DFT results

Crystal; Symmetry; Case; Functional; Remark; Result; measured
NiCu4; C2/m; on the lattice of Cu4Al; r2SCAN; -; "electron-phonon coupling constant λ 0.108; electrons' mean free path at 300 K 28.80 nm"; -
Ga3Al2N4P; Imm2; -; r2SCAN; -; "highest zone-centre vibration of the computed cell 728.2 cm⁻¹; energy of mixing from Al5N4P and Ga5N4P in the Imm2 structure 7.336 meV/atom"; -
MgCN2; R-3m; -1% uniaxial strain along [11-20]; r2SCAN; -; "energy relative to the unstrained cell 0.569 meV/atom; uniaxial stress, positive in tension -1.367 GPa"; -
AlGaBaSe4; P4/nbm; +0.75% biaxial strain in the (001) plane; r2SCAN; -; volume 29.7 Å³/atom; -
SnY6GeC2; Fm-3m; -; PBEsol+SOC; -; density of states within about 0.4 eV of the Fermi level 0.429 states/eV per atom; -
MnCrV4; P4/mmm; -; PBEsol; without LO-TO splitting; highest zone-center phonon 334 cm-1; -
base-centered orthorhombic (BCO) TiNi; -; -0.5% biaxial strain in the (001) plane; r2SCAN; -; "lattice constant a 2.883 Å; lattice constant b 9.327 Å; lattice constant c 4.002 Å; density 6.577 g/cm³; mean distance to the nearest neighbour 2.524 Å; shortest distance from Ni to its first shell of neighbours 2.524 Å"; unstrained TiNi (phase not stated): density 6.4 g/cm³
Au2RaCl6; Immm; -; optB86b-vdW; -; volume 27.9 Å³/atom; -